* bare W(110), bis(ethylbenzene)molybdenum adsorbed on a full inhibitor layer of 3-hexyne (bound by hexyne → C6H9* + ½ H2; 3.4 per nm²), 1.48 nm² cell: transition-state theory on r2SCAN+rVV10 (remark: not checked against measurements; a structure isn't fully relaxed; with estimated vibrations) Arrhenius activation energy of molecular desorption (250 °C) 0.74 eV, log10 of the prefactor of molecular desorption in s⁻¹ (250 °C) 18.4, log10 of the rate constant of molecular desorption in s⁻¹ (150 °C) 9.7, log10 of the rate constant of molecular desorption in s⁻¹ (250 °C) 11.4, log10 of the rate constant of molecular desorption in s⁻¹ (350 °C) 12.5
* amorphous SiO2 with 4.1 OH/nm², (benzene)(1,3-cyclohexadiene)ruthenium adsorbed on a full inhibitor layer of bis(dimethylamino)dimethylsilane (bound by SiMe2(NMe2)2 + H* → SiC4H12N* + C2H7N; 2.1 per nm²), A = 1.45 nm² per cell: transition-state theory on rev-vdW-DF2//r2SCAN+rVV10 (remark: not checked against measurements; one patch of a glass that a learned potential made; the slab has a lower form; with estimated vibrations) Arrhenius activation energy of molecular desorption (250 °C) 0.58 eV, log10 of the rate constant of molecular desorption in s⁻¹ (150 °C) 11.0, log10 of the rate constant of molecular desorption in s⁻¹ (250 °C) 12.3
* bare Ru(0001), HfCl4 adsorbed on a full inhibitor layer of isopropanol (bound by iPrOH → C3H7O* + ½ H2; 3.8 per nm²), less one molecule per cell,, 1.57 nm² cell: transition-state theory on optB88-vdW//r2SCAN+rVV10 (remark: not checked against measurements; the inhibitors move aside, over an unknown barrier; with estimated vibrations) Arrhenius activation energy of molecular desorption (250 °C) 2.90 eV, log10 of the rate constant of molecular desorption in s⁻¹ (150 °C) -17.6, log10 of the rate constant of molecular desorption in s⁻¹ (250 °C) -11.0, log10 of the rate constant of molecular desorption in s⁻¹ (350 °C) -6.5
* amorphous Al2O3 with 7.2 OH per nm², MoO2Cl2 adsorbed on a full inhibitor layer of CF3COOH (bound by CF3COOH + OH* → C2O2F3* + H2O; 3.6 per nm²), 1.11 nm² cell: transition-state theory on r2SCAN+rVV10 (remark: not checked against measurements; one patch of a glass that a learned potential made; the slab has a lower form; with estimated vibrations) Arrhenius activation energy of molecular desorption (400 °C) 0.77 eV, log10 of the prefactor of molecular desorption in s⁻¹ (400 °C) 17.7, log10 of the rate constant of molecular desorption in s⁻¹ (250 °C) 10.3, log10 of the rate constant of molecular desorption in s⁻¹ (400 °C) 12.0, log10 of the rate constant of molecular desorption in s⁻¹ (550 °C) 13.0
* amorphous Si3N4 with 4.3 NH2 and 4.3 NH per nm², WCl5 adsorbed on a full inhibitor layer of acetic acid (bound by AcOH + NH2* → C2H3O2* + NH3; 4.3 per nm²), 1.16 nm² cell: transition-state theory on rev-vdW-DF2//r2SCAN+rVV10 (remark: not checked against measurements; one patch of a glass that a learned potential made; the slab has a lower form; with estimated vibrations) Arrhenius activation energy of molecular desorption (400 °C) 0.82 eV, log10 of the rate constant of molecular desorption in s⁻¹ (250 °C) 9.6, log10 of the rate constant of molecular desorption in s⁻¹ (400 °C) 11.4, log10 of the rate constant of molecular desorption in s⁻¹ (550 °C) 12.5
* amorphous HfO2 with 6.7 OH/nm², HfI4 adsorbed on a full inhibitor layer of trimethoxy(propyl)silane (bound by Si(nPr)(OMe)3 + H* → SiC5H13O2* + CH4O; 2.5 per nm²), less one molecule per cell,, A = 1.19 nm² per cell: transition-state theory on HSE06-D3(BJ)//r2SCAN+rVV10 (remark: not checked against measurements; one patch of a glass that a learned potential made; with estimated vibrations) Arrhenius activation energy of molecular desorption (250 °C) 1.88 eV, log10 of the rate constant of molecular desorption in s⁻¹ (150 °C) -3.6, log10 of the rate constant of molecular desorption in s⁻¹ (250 °C) 0.7, log10 of the rate constant of molecular desorption in s⁻¹ (350 °C) 3.6